formula, case, method, remark, result
acid hydrolysis of the Si–O bond in the SiO2 cluster model Si(OH)3-OSiH3 by aqueous H3O⁺, "3 further explicit waters, etchant at 1 mol/L, associative path", ωB97M-V/SMD//B3LYP-D4, "this method missed its lab check; the change with temperature is unreliable; probably too high, as the hydronium must stay beside the bond", Gibbs free energy barrier at 80 °C (largest rise from the reactants or any preceding minimum) 97.0 kJ/mol; log10 of the per-bond transition state theory rate in s⁻¹ at 80 °C in 1 M etchant -1.5; Gibbs free energy barrier at 160 °C (largest rise from the reactants or any preceding minimum) 113.6 kJ/mol; log10 of the per-bond transition state theory rate in s⁻¹ at 160 °C in 1 M etchant -0.7
"breaking of the Si-O bond in a cluster model of SiO2, Si(OH)2F-OSi(OH)3, on reaction with OH⁻ in the aqueous phase", "no further explicit waters, etchant at 1 mol/L, associative path", ωB97M-V/SMD//B3LYP-D4, "this method missed its lab check; the change with temperature is unreliable; with so few waters the separated reactants lie too high, so the etchant seems too reactive", Gibbs free energy barrier at 80 °C (largest rise from the reactants or any preceding minimum) 38.3 kJ/mol; log10 of the per-bond transition state theory rate in s⁻¹ at 80 °C in 1 M etchant 7.2
the aqueous cleavage of the Si-H bond of SiH(SiH3)2-H (a cluster model of silicon) by water, "3 further explicit waters, in pure water, associative path", ωB97M-V/SMD//B3LYP-D4, this method missed its lab check; the change with temperature is unreliable, Gibbs free energy barrier at 80 °C (largest rise from the reactants or any preceding minimum) 137.2 kJ/mol; per-bond log10 TST rate (rate in s⁻¹) in water alone at T = 80 °C -7.4; Gibbs free energy barrier at 160 °C (largest rise from the reactants or any preceding minimum) 151.1 kJ/mol; per-bond log10 TST rate (rate in s⁻¹) in water alone at T = 160 °C -5.3
HF attack on a Sn(OH)2F-OSn(OH)3 cluster representing SnO2 with Sn–O bond rupture in aqueous medium, "3 further explicit waters, etchant at 1 mol/L, a path on which the metal first binds the new group", ωB97M-V/SMD//B3LYP-D4, "this method missed its lab check; the change with temperature is unreliable; rough, as its top isn't a saddle; the metal has fewer neighbors than in many solids, so may react far more easily than its film; the metal may hold too few waters; ωB97M-V's barriers on metals are below measured ones; forms with a further bridge, which can be much lower, were left out", Gibbs free energy barrier at 80 °C (largest rise from the reactants or any preceding minimum) 60.9 kJ/mol; log10 of the per-bond transition state theory rate in s⁻¹ at 80 °C in 1 M etchant 3.9
HF attack on a GeCl3-OGeH3 cluster representing GeO2 with Ge–O bond rupture in aqueous medium, "3 further explicit waters, etchant at 1 mol/L, associative path", ωB97M-V/SMD//B3LYP-D4, this method missed its lab check; the change with temperature is unreliable, Gibbs free energy barrier at 80 °C (largest rise from the reactants or any preceding minimum) 54.4 kJ/mol; log10 of the per-bond transition state theory rate in s⁻¹ at 80 °C in 1 M etchant 4.8
the aqueous cleavage of the Si-O bond of SiH3-OH by HF with H3O⁺, "3 further explicit waters, etchant at 1 mol/L, its parts already together, associative path", ωB97M-V/SMD//B3LYP-D4, this method missed its lab check; the change with temperature is unreliable, Gibbs free energy barrier at 80 °C (largest rise from the reactants or any preceding minimum) 54.3 kJ/mol; base-10 logarithm of the per-bond Eyring rate in s⁻¹ at 80 °C and a pre-associated etchant concentration of 1 mol L⁻¹ 4.8
the aqueous cleavage of the Hf-N bond of Hf(OH)3-NH2 (a cluster model of the oxidised surface of a nitride of Hf) by water, "3 further explicit waters, in pure water, hydrolysis", ωB97M-V/SMD//B3LYP-D4, "this method missed its lab check; the change with temperature is unreliable; the metal has fewer neighbors than in many solids, so may react far more easily than its film; the metal may hold too few waters; ωB97M-V's barriers on metals are below measured ones", Gibbs free energy barrier at 80 °C (largest rise from the reactants or any preceding minimum) 56.3 kJ/mol; per-bond log10 TST rate (rate in s⁻¹) in water alone at T = 80 °C 4.5; Gibbs free energy barrier at 160 °C (largest rise from the reactants or any preceding minimum) 57.7 kJ/mol; per-bond log10 TST rate (rate in s⁻¹) in water alone at T = 160 °C 6.0
the aqueous cleavage of the Ge-S bond of Ge(OH)3-SGeH3 (a cluster model of sulfur-passivated germanium) by OH⁻, "3 further explicit waters, etchant at 1 mol/L, associative path", ωB97M-V/SMD//B3LYP-D4, this method missed its lab check; the change with temperature is unreliable, Gibbs free energy barrier at 80 °C (largest rise from the reactants or any preceding minimum) 43.6 kJ/mol; log10 of the per-bond transition state theory rate in s⁻¹ at 80 °C in 1 M etchant 6.4
the aqueous cleavage of the Ge-O bond of Ge(OH)3-OSiH3 (a cluster model of SiGe's oxide) by acid hydrolysis with H3O⁺, "3 further explicit waters, etchant at 1 mol/L, associative path", ωB97M-V/SMD//B3LYP-D4, "this method missed its lab check; the change with temperature is unreliable; probably too high, as the hydronium must stay beside the bond", Gibbs free energy barrier at 80 °C (largest rise from the reactants or any preceding minimum) 71.0 kJ/mol; log10 of the per-bond transition state theory rate in s⁻¹ at 80 °C in 1 M etchant 2.4; Gibbs free energy barrier at 160 °C (largest rise from the reactants or any preceding minimum) 87.6 kJ/mol; log10 of the per-bond transition state theory rate in s⁻¹ at 160 °C in 1 M etchant 2.4
"the aqueous cleavage of the Sn-O bond of Sn(OH)3-OGa(OH)2(H2O) (a cluster model of an oxide of In, Ga, Zn or Sn, such as IGZO or ITO) by oxalic acid", "3 further explicit waters, etchant at 1 mol/L, a path on which the metal first binds the new group", ωB97M-V/SMD//B3LYP-D4, "this method missed its lab check; the change with temperature is unreliable; the metal has fewer neighbors than in many solids, so may react far more easily than its film; the metal may hold too few waters; ωB97M-V's barriers on metals are below measured ones; forms with a further bridge, which can be much lower, were left out", Gibbs free energy barrier at 80 °C (largest rise from the reactants or any preceding minimum) 56.9 kJ/mol; log10 of the per-bond transition state theory rate in s⁻¹ at 80 °C in 1 M etchant 4.4
the aqueous oxidation of the Si-Si bond of SiH-Si under the dimer of a nine-atom cage cut from Si(100) and capped with H (a cluster model of silicon) by peracetic acid, "3 further explicit waters, etchant at 1 mol/L, one-step oxidation", ωB97M-V/SMD//B3LYP-D4, this method missed its lab check; the change with temperature is unreliable, Gibbs free energy barrier at 80 °C (largest rise from the reactants or any preceding minimum) 124.0 kJ/mol; log10 of the per-bond transition state theory rate in s⁻¹ at 80 °C in 1 M etchant -5.5
the aqueous cleavage of the Si-O bond of Si(OH)3-OAl(OH)3⁻ (a cluster model of a silicate of Al) by HF with H3O⁺, "3 further explicit waters, etchant at 1 mol/L, its parts already together, associative path", ωB97M-V/SMD//B3LYP-D4, "this method missed its lab check; the change with temperature is unreliable; the metal has fewer neighbors than in many solids, so may react far more easily than its film; the metal may hold too few waters; forms with a further bridge, which can be much lower, were left out", Gibbs free energy barrier at 80 °C (largest rise from the reactants or any preceding minimum) 51.2 kJ/mol; base-10 logarithm of the per-bond Eyring rate in s⁻¹ at 80 °C and a pre-associated etchant concentration of 1 mol L⁻¹ 5.3